| Formula | Symmetry | System | Functional | r<sub>min</sub>(Hf–Si), charge state q = 0 [angstrom] | Hf displacement from the ideal lattice site, charge state 0 [angstrom] |
|---|---|---|---|---|---|
| zinc-blende GeSi | F-43m | Hf on Ge's site | DD-RSH-CAM | 2.52 | 0.93 |